Computed values

formula, space group, method, result
AgCu5, F-43m, HSE06, theoretical VBM–CBM gap 0.00 eV
TiAg3NaS4, P-43m, LDA, formation enthalpy -0.78 eV per atom
Ba4Si3O10, I4/mmm, PBEsol, theoretical minimum direct energy gap 2.612 eV
CrW2Si2C5, P3m1, rSCAN, theoretical VBM–CBM gap 0.00 eV